Simulation summary

beta-gallium sesquioxide (C2/m, #12), N–Li defect pair (N_{O}–Li_{i}), charge +1, spin 1/2, on the O site with 3 Ga at a mean 1.87 Å, about C1 symmetry, nucleus: Li with 4 O at 1.74 to 2.22 Å and 2 Ga at 2.30 to 2.36 Å, part of the defect, 4.63 Å from the atom with the most spin by DD-PBE0 on HSE06 geometries -> contact hyperfine coupling to the lithium-7 nucleus 0.21 MHz, ⁷Li dipolar hyperfine coupling T (A∥ = a_iso + 2T) 0.32 MHz, ⁷Li quadrupolar coupling constant CQ -0.42 MHz, net unpaired spin inside the atomic Voronoi polyhedron 0.000 electrons
monoclinic hafnium(IV) oxide (P2_1/c, #14), Ba–Li defect pair (Ba_{Hf}–Li_{i}), charge 0, spin 1/2, about C1 symmetry, nucleus: Li with 4 O at 1.82 to 1.96 Å and 3 Hf at 2.63 to 2.72 Å, part of the defect, 2.88 Å from the atom with the most spin by HSE (remark: this charge is never the stable one) -> contact hyperfine coupling to the lithium-7 nucleus -1.53 MHz, ⁷Li dipolar hyperfine coupling T (A∥ = a_iso + 2T) 1.59 MHz, ⁷Li quadrupolar coupling constant CQ -0.26 MHz, quadrupole asymmetry parameter 0.48, net unpaired spin inside the atomic Voronoi polyhedron -0.003 electrons
periclase (magnesium monoxide), Li–vacancy defect pair (Li_{Mg}–V_{O}), charge 0, spin 1/2, about C4v symmetry, nucleus: Li with 5 O at 1.98 to 2.16 Å, part of the defect, 4.46 Å from the atom with the most spin by r2SCAN on HSE06 geometries -> contact hyperfine coupling to the lithium-7 nucleus 2.36 MHz, ⁷Li dipolar hyperfine coupling T (A∥ = a_iso + 2T) 1.73 MHz, ⁷Li quadrupolar coupling constant CQ -0.05 MHz, net unpaired spin inside the atomic Voronoi polyhedron 0.074 electrons
α-aluminum(III) oxide, Li-on-Al substitution, charge -1, spin 1/2, about C1 symmetry, nucleus: Li with 5 O at 1.83 to 2.23 Å, part of the defect, 2.41 Å from the atom with the most spin by PBEsol on HSE06 geometries -> contact hyperfine coupling to the lithium-7 nucleus -1.50 MHz, ⁷Li dipolar hyperfine coupling T (A∥ = a_iso + 2T) 1.24 MHz, ⁷Li quadrupolar coupling constant CQ -0.14 MHz, net unpaired spin inside the atomic Voronoi polyhedron 0.002 electrons